With HSE06 on r2SCAN+rVV10 geometries, we obtain for a bilayer of PtSSe (S-Pt-Se from the bottom) on PtSSe (Se-Pt-S from the bottom) in AcB CbA stacking (atomic planes listed from the bottom, A/B/C for anions and a/b/c for cations) (remark: not checked against measurements) a VBM relative to the vacuum level above (at 0.25 of the way from Γ to K) of -5.640 eV, a VBM weight on layer 1 from the bottom of 50 %, a VBM weight on layer 2 from the bottom of 50 %, an E$_{C}$ − E$_{vac}$ (vacuum above, CBM at k = Γ + 0.50(M − Γ)) of -4.065 eV, a wavefunction weight on layer 1 from the bottom at the conduction band edge E$_{c}$ of 50 % and a wavefunction weight on layer 2 from the bottom at the conduction band edge E$_{c}$ of 50 %.